| Crystal | Space group | Functional | Computed maximum bandgap in the neighbourhood of the Fermi energy [eV] | Computed energy gap between occupied and unoccupied states [eV] |
|---|---|---|---|---|
| titanite-type CaGe2O5 | C2/c | vdW-DF3-opt2 | 2.693 | 2.693 |